Computed values

Q: What does DFT-PBE give for Al2(CN2)3 (Cmmm)?
A: The density ρ is 0.95 g cm⁻³, the signed distance to the hull of all other phases (positive above) is 180 meV per atom and the cohesive energy Ec is 5.97 eV atom⁻¹.

Task: estimate the r2SCAN+U result for Lu5Fe2O12 (C2).
Answer: density ρ 8.59 g cm⁻³ and signed distance to the hull of all other phases (positive above) 7 meV per atom

Task: estimate the r2SCAN+rVV10 result for TlPaSe3 (Pm-3m).
Answer: density ρ 6.92 g cm⁻³, signed distance to the hull of all other phases (positive above) 62 meV per atom and cohesive energy Ec 4.61 eV atom⁻¹

Task: estimate the r2SCAN+rVV10 result for HgTaO3 (P-31m).
Answer: density ρ 7.89 g cm⁻³, signed distance to the hull of all other phases (positive above) 67 meV per atom and cohesive energy Ec 5.77 eV atom⁻¹

Q: What does r2SCAN+rVV10 give for TlNbF6 (R-3)?
A: The density ρ is 5.54 g cm⁻³ and the cohesive energy Ec is 4.92 eV atom⁻¹.

Task: estimate the DFT-PBE result for Cs2LiNbS4 (P-1).
Answer: density ρ 3.15 g cm⁻³, signed distance to the hull of all other phases (positive above) -124 meV per atom and cohesive energy Ec 4.07 eV atom⁻¹

Task: estimate the DFT-PBE result for BeB2O4 (P21).
Answer: density ρ 3.09 g cm⁻³ and cohesive energy Ec 6.54 eV atom⁻¹

Q: What does DFT (r2SCAN) give for LaMgCu2 (R-3m)?
A: The density ρ is 5.77 g cm⁻³, the signed distance to the hull of all other phases (positive above) is 23 meV per atom, the cohesive energy Ec is 3.51 eV atom⁻¹ and the Fermi-level density of states is 0.72 per eV per atom.

Task: estimate the r2SCAN+rVV10 result for LiAg2TaTe4 (I222).
Answer: density ρ 6.54 g cm⁻³ and cohesive energy Ec 3.65 eV atom⁻¹

Task: estimate the DFT (r2SCAN) result for Pd2SbTe (P-6m2).
Answer: density ρ 9.03 g cm⁻³, signed distance to the hull of all other phases (positive above) 7 meV per atom, cohesive energy Ec 3.65 eV atom⁻¹ and Fermi-level density of states 0.49 per eV per atom

Task: estimate the DFT (r2SCAN) result for LuRuO4 (P21/c).
Answer: density ρ 8.11 g cm⁻³ and cohesive energy Ec 5.94 eV atom⁻¹

Task: estimate the DFT-PBE result for AgPb4O4Cl (P4/n).
Answer: density ρ 7.19 g cm⁻³, signed distance to the hull of all other phases (positive above) 16 meV per atom and cohesive energy Ec 3.81 eV atom⁻¹